hybrid DFT (HSE06) run on wurtzite ZnO [P63mc], Rh on Zn's site, charge +1, spin 1, about C3v symmetry finished: net spin on all the O atoms = 0.51 electrons, net spin on all the Rh atoms = 1.45 electrons, net spin on all the Zn atoms = 0.04 electrons
PBEsol on HSE06 geometries run on cubic Y2O3, Sn_Y defect, net charge 0, electron spin 1/2, host Y site with 6 bonds to O averaging 2.28 Å, symmetry close to S6 (remark: this charge is never the stable one) finished: net spin on all the O atoms = 0.60 electrons, net spin on all the Sn atoms = 0.30 electrons, net spin on all the Y atoms = 0.11 electrons
DD-PBE0 on HSE06 geometries run on rutile SnO2, vanadium substitutional on Sn, charge 0, spin 1/2, about D2h symmetry finished: net spin on all the O atoms = -0.03 electrons, net spin on all the Sn atoms = 0.03 electrons, net spin on all the V atoms = 1.00 electrons
PBEsol on HSE06 geometries run on monoclinic ZrO2, Rh_Zr defect, q = +1, S = 1, approximate C1 symmetry finished: net spin on all the O atoms = 0.98 electrons, net spin on all the Rh atoms = 1.00 electrons, net spin on all the Zr atoms = 0.02 electrons